TaW₃Cu₂ (space group Cmmm) | r²SCAN | mean density of states in a window of roughly ±0.2 eV centred on EF: 0.658 states/eV per atom | G_VRH: 81.05 GPa | modulus of elasticity (Hill average): 217.9 GPa | Hill-averaged Poisson ratio: 0.344 | polycrystalline P-wave velocity: 4.628 km s⁻¹ | isotropic aggregate VS: 2.255 km s⁻¹
bcc Pt | MVS | mean density of states in a window of roughly ±0.2 eV centred on EF: 0.846 states/eV per atom | average electron speed at the Fermi level: 7.737 10⁵ m/s
Sc6AlSn (space group P4/mmm), +3% shear strain between [001] and [100] | r2SCAN-L | mean density of states in a window of roughly ±0.2 eV centred on EF: 1.770 states/eV per atom | strain energy Es: 3.314 meV atom⁻¹ | shear stress component: 1.558 GPa
GaIn₃N₂Sb₂ (space group Pm), +2.4% uniaxial deformation along [001] | WC (remark: doubtful: the average over energy may be far from the value at the Fermi level itself, and can even change the other way) | mean density of states in a window of roughly ±0.2 eV centred on EF: 0.332 states/eV per atom
SrCrFeP₂ (space group I4̄m2) | GGA-PBEsol | mean density of states in a window of roughly ±0.2 eV centred on EF: 0.678 states/eV per atom | spin polarisation in the vicinity of the Fermi level: -30.44 % | G_VRH: 46.23 GPa | modulus of elasticity (Hill average): 117.8 GPa | C11: 168.2 GPa | C12: 63.91 GPa
ZrNbSi₂P₂ (space group P4mm) | M06-SX | mean density of states in a window of roughly ±0.2 eV centred on EF: 0.154 states/eV per atom
Mn3Si (space group Fm-3m), +1% uniaxial strain along [111], other dimensions held | LDA | mean density of states in a window of roughly ±0.2 eV centred on EF: 1.222 states/eV per atom | average electron speed at the Fermi level: 1.717 10⁵ m/s | spin polarisation in the vicinity of the Fermi level: 47.02 % | largest local magnetic moment (spin contribution): 1.673 Bohr magnetons | strain energy Es: 1.426 meV atom⁻¹ | uniaxial stress (tension positive): 4.369 GPa; vs measured: unstrained Mn3Si (Heusler type, Fm-3m): ordered moment = 0.2 μB (for Mn, Mn II site, approximate)
MgZr₂Mo (space group P4/mmm) | AM05 | mean density of states in a window of roughly ±0.2 eV centred on EF: 0.974 states/eV per atom | average electron speed at the Fermi level: 3.170 10⁵ m/s